Calculated properties

compound; system; functional; remark; result
non-crystalline InGaZnO4; O atom (neighbours Zn at 1.97 Å (which has 4 O), Ga at 2.01 Å (6 O), In at 2.11 Å (5 O), In at 2.54 Å (5 O)), quenched sample no. 5, free of defects, convolved with a 1 eV broadening function, energies calibrated on the observed peak of ZnO; r²SCAN with half a core hole; "such values missed their lab check; a learned potential made the glass"; "X-ray absorption onset E_onset at the O K edge (0.25 Mb criterion) 531.58 eV; spectral centroid Ec of the oxygen K-edge absorption in the range 528 to 548 eV 538.64 eV; O K-edge XANES peak energy (peak 1 of 3) 532.9 eV; O K-edge NEXAFS peak energy (2nd peak out of 3) 535.0 eV; energy of the 3rd of 3 peaks in the O K-edge XAS spectrum 538.5 eV"
amorphous SiO2 bearing 4.1 OH groups per square nanometer; intact adsorbed AlEt3, adsorbate coverage of 0.69 per nm²; r²SCAN on r²SCAN+rVV10 geometries; "one small patch, and a learned potential made the glass; the surface is metastable, as it has a lower form; at best metastable, as a reacted form is lower"; change in vacuum level on adsorption (after minus before) 0.06 eV